DFT results

[r2SCAN+rVV10] adsorbate-free Si(111)-2×2 surface with adatoms, band of the wag of AsH2 bonded to Si (one mode per cell) at the reacting site after the step AsH3(g) → AsH2* + H* (at an adatom and the nearest rest atom (bare Si and bare Si)), 1.5 nm² per periodic cell (remark: not checked against measurements; the product may have lower forms): out-of-plane IR intensity per cell = 9.0 km/mol
[DFT (PBEsol)] hydroxylated α-cristobalite SiO2(101) (single silanols, 4.9 OH/nm²), band of the antisymmetric Hf-Cl stretch of Cl bonded to Hf (one mode per cell) at the reacting site after the step Zn-O-H* + HfCl4 → Zn-O-HfCl3* + HCl (earlier: ZnMe2 binds at O-H and loses Me as CH4, then H2O replaces the grafted group's Me with OH, releasing CH4), 1.6 nm² per periodic cell (remark: not checked against measurements; the product may have lower forms; less sure, as it couples to atoms that were held): out-of-plane IR intensity per cell = 42 km/mol
[DFT (PBEsol)] β-Si3N4(0001) functionalized with NH2 at 6.0/nm² and NH at 6.0/nm², band of the Si-N stretch of NH2 bonded to Hf and Si (one mode per cell) at the reacting site before the step N-Hf(NH2)(NEtMe)2* + NH3 → N-Hf(NH2)2(NEtMe)* + HNEtMe (earlier: Hf(NEtMe)4 binds at N-H and loses NEtMe as HNEtMe, then NH3 replaces the grafted group's NEtMe with NH2, releasing HNEtMe), 1.5 nm² per periodic cell (remark: not checked against measurements): out-of-plane IR intensity per cell = 48 km/mol